Calculated properties

Calculations on Pb3TlCa4 (space group P4/mmm) with r2SCAN yield a second-highest principal plasma energy divided by the highest of 0.92, a solar absorptance αs (flat surface) of 25 %, a visible light transmittance of a film 10 nm thick of 56 %, a −Re(ε)/Im(ε) at a wavelength of 800 nm of 2.82, a R at 800 nm of 87 % and a reflectance contrast between polarisations at 800 nm of 4 points. Calculations on Sc3SiN (space group Pm-3m) with r2SCAN yield a second-highest principal plasma energy divided by the highest of 1, a solar absorptance αs (flat surface) of 52 %, a visible light transmittance of a film 10 nm thick of 50 %, a −Re(ε)/Im(ε) at a wavelength of 633 nm of 0.22, a R at 633 nm of 44 % and a reflectance contrast between polarisations at 633 nm of 0 points. Calculations on Sc4Lu2SiS5 (space group Cmcm) with r2SCAN yield a second-highest principal plasma energy divided by the highest of 1, a solar absorptance αs (flat surface) of 53 %, a visible light transmittance of a film 200 nm thick of 0.00 %, a −Re(ε)/Im(ε) at a wavelength of 555 nm of 0.00, a R at 555 nm of 34 % and a reflectance contrast between polarisations at 555 nm of 4 points. Calculations on Zn4PtPd3 (space group I4/mmm) with r2SCAN yield a second-highest principal plasma energy divided by the highest of 0.68, a solar absorptance αs (flat surface) of 32 %, a visible light transmittance of a film 10 nm thick of 35 %, a −Re(ε)/Im(ε) at a wavelength of 800 nm of 1.08, a R at 800 nm of 72 % and a reflectance contrast between polarisations at 800 nm of 31 points. With r2SCAN+rVV10, we obtain for ThAsS (space group P4/nmm) a second-highest principal plasma energy divided by the highest of 1, a solar absorptance αs (flat surface) of 49 %, a visible light transmittance of a film 10 nm thick of 61 %, a −Re(ε)/Im(ε) at a wavelength of 633 nm of 0.00, a R at 633 nm of 44 % and a reflectance contrast between polarisations at 633 nm of 19 points. With r2SCAN+rVV10, we obtain for KTl15Bi4 (space group P4/mmm) a second-highest principal plasma energy divided by the highest of 1, a solar absorptance αs (flat surface) of 28 %, a visible light transmittance of a film 200 nm thick of 0.00 %, a −Re(ε)/Im(ε) at a wavelength of 555 nm of 0.80, a R at 555 nm of 70 % and a reflectance contrast between polarisations at 555 nm of 3 points. Calculations on Ti16Co13 (space group I-43m) with r2SCAN yield a second-highest principal plasma energy divided by the highest of 0.94, a solar absorptance αs (flat surface) of 38 %, a visible light transmittance of a film 10 nm thick of 14 %, a −Re(ε)/Im(ε) at a wavelength of 250 nm of 0.71, a R at 250 nm of 60 % and a reflectance contrast between polarisations at 250 nm of 0 points. With r2SCAN, we obtain for Hf2Ir (space group Fd-3m) a second-highest principal plasma energy divided by the highest of 1, a solar absorptance αs (flat surface) of 45 %, a visible light transmittance of a film 10 nm thick of 24 %, a −Re(ε)/Im(ε) at a wavelength of 633 nm of 0.00, a R at 633 nm of 55 % and a reflectance contrast between polarisations at 633 nm of 0 points. With r2SCAN, we obtain for MoZr4 (space group C2/m) a second-highest principal plasma energy divided by the highest of 0.74, a solar absorptance αs (flat surface) of 36 %, a visible light transmittance of a film 10 nm thick of 23 %, a −Re(ε)/Im(ε) at a wavelength of 633 nm of 0.29, a R at 633 nm of 61 % and a reflectance contrast between polarisations at 633 nm of 6 points. With r2SCAN+rVV10, we obtain for LaSr2O3 (space group R-3m) (remark: only rough, in a semimetal) a second-highest principal plasma energy divided by the highest of 1. Calculations on Zn2Pt2K (space group I4/mmm) with r2SCAN yield a second-highest principal plasma energy divided by the highest of 0.63, a solar absorptance αs (flat surface) of 46 %, a visible light transmittance of a film 10 nm thick of 32 %, a −Re(ε)/Im(ε) at a wavelength of 633 nm of 0.00, a R at 633 nm of 47 % and a reflectance contrast between polarisations at 633 nm of 14 points. Calculations on Bi4Sn4MgY4Li3 (space group Amm2) with r2SCAN+rVV10 yield a second-highest principal plasma energy divided by the highest of 0.94, a solar absorptance αs (flat surface) of 39 %, a visible light transmittance of a film 10 nm thick of 29 %, a −Re(ε)/Im(ε) at a wavelength of 1550 nm of 0.66, a R at 1550 nm of 78 % and a reflectance contrast between polarisations at 1550 nm of 17 points. Calculations on Ga4Mg2Li (space group I4/mmm) with r2SCAN yield a second-highest principal plasma energy divided by the highest of 1, a solar absorptance αs (flat surface) of 16 %, a visible light transmittance of a film 10 nm thick of 15 %, a −Re(ε)/Im(ε) at a wavelength of 300 nm of 2.16, a R at 300 nm of 78 % and a reflectance contrast between polarisations at 300 nm of 3 points. Calculations on PdBa2 (space group P42/mnm) with r2SCAN yield a second-highest principal plasma energy divided by the highest of 1, a solar absorptance αs (flat surface) of 50 %, a visible light transmittance of a film 10 nm thick of 58 %, a −Re(ε)/Im(ε) at a wavelength of 633 nm of 0.77, a R at 633 nm of 59 % and a reflectance contrast between polarisations at 633 nm of 11 points. With r2SCAN+rVV10, we obtain for Bi4PbSb4Se (space group I4) (remark: only rough, in a semimetal) a second-highest principal plasma energy divided by the highest of 1. With r2SCAN, we obtain for Be2Pd (space group P63/mmc) a second-highest principal plasma energy divided by the highest of 1, a solar absorptance αs (flat surface) of 37 %, a visible light transmittance of a film 10 nm thick of 25 %, a −Re(ε)/Im(ε) at a wavelength of 800 nm of 0.43, a R at 800 nm of 62 % and a reflectance contrast between polarisations at 800 nm of 4 points. Calculations on Pb5Te2 (space group R-3m) with r2SCAN yield a second-highest principal plasma energy divided by the highest of 1, a solar absorptance αs (flat surface) of 36 %, a visible light transmittance of a film 10 nm thick of 14 %, a −Re(ε)/Im(ε) at a wavelength of 350 nm of 0.99, a R at 350 nm of 64 % and a reflectance contrast between polarisations at 350 nm of 14 points. With r2SCAN, we obtain for Zn7Ta6 (space group R-3m) a second-highest principal plasma energy divided by the highest of 0.72, a solar absorptance αs (flat surface) of 42 %, a visible light transmittance of a film 200 nm thick of 0.00 %, a −Re(ε)/Im(ε) at a wavelength of 555 nm of 0.05, a R at 555 nm of 54 % and a reflectance contrast between polarisations at 555 nm of 10 points. Calculations on Ta3C2 (space group R-3m) with r2SCAN+rVV10 yield a second-highest principal plasma energy divided by the highest of 0.70, a solar absorptance αs (flat surface) of 42 %, a visible light transmittance of a film 10 nm thick of 22 %, a −Re(ε)/Im(ε) at a wavelength of 633 nm of 0.00, a R at 633 nm of 56 % and a reflectance contrast between polarisations at 633 nm of 3 points. With r2SCAN, we obtain for L12 Al3Li a second-highest principal plasma energy divided by the highest of 1, a solar absorptance αs (flat surface) of 21 %, a visible light transmittance of a film 10 nm thick of 9 %, a −Re(ε)/Im(ε) at a wavelength of 350 nm of 2.14, a R at 350 nm of 82 % and a reflectance contrast between polarisations at 350 nm of 0 points. Calculations on Ag8BrCl (space group Amm2) with r2SCAN yield a second-highest principal plasma energy divided by the highest of 0.89, a solar absorptance αs (flat surface) of 41 %, a visible light transmittance of a film 10 nm thick of 34 %, a −Re(ε)/Im(ε) at a wavelength of 633 nm of 0.00, a R at 633 nm of 59 % and a reflectance contrast between polarisations at 633 nm of 9 points. With r2SCAN, we obtain for niobium phosphide (space group I41md) (remark: only rough, in a semimetal) a second-highest principal plasma energy divided by the highest of 1. Calculations on Li3Pd (space group Fm-3m) with r2SCAN yield a second-highest principal plasma energy divided by the highest of 1, a solar absorptance αs (flat surface) of 28 %, a visible light transmittance of a film 10 nm thick of 43 %, a −Re(ε)/Im(ε) at a wavelength of 633 nm of 1.22, a R at 633 nm of 71 % and a reflectance contrast between polarisations at 633 nm of 0 points. With r2SCAN, we obtain for La3Al2I4 (space group P-3m1) a second-highest principal plasma energy divided by the highest of 1, a solar absorptance αs (flat surface) of 70 %, a visible light transmittance of a film 200 nm thick of 1 %, a −Re(ε)/Im(ε) at a wavelength of 555 nm of 0.00, a R at 555 nm of 22 % and a reflectance contrast between polarisations at 555 nm of 2 points.